Computed values

- IrSn2 (Fm-3m): rSCAN density of states within about 0.2 eV of the Fermi energy 0.396 states/eV per atom, average electron speed at the Fermi level 8.177 10⁵ m/s
- BiTiO3 (Pm-3m), under 4 GPa pressure: DFT (LDA) density of states within about 0.2 eV of the Fermi energy 0.418 states/eV per atom
- GdAu2 (P6/mmm), at 3 GPa: DFT-PBEsol density of states within about 0.2 eV of the Fermi energy 0.814 states/eV per atom, spin polarization ratio near the Fermi energy -17.18 %, arithmetic mean of the Voigt and Reuss shear moduli 25.97 GPa, VRH Young's modulus 72.21 GPa, stiffness matrix element C11 199.8 GPa, stiffness matrix element C12 164.0 GPa
- hexagonal molybdenum monophosphide, under 1.5 GPa pressure: DFT-PBEsol density of states within about 0.2 eV of the Fermi energy 0.387 states/eV per atom, average electron speed at the Fermi level 6.265 10⁵ m/s, isotropically averaged Drude plasma energy 5.563 eV, intraband plasma energy for polarisation parallel to the basal plane 5.261 eV, ħω_p,c 6.121 eV, directionally averaged resistivity–mean free path product 10.96 10⁻¹⁶ Ω m²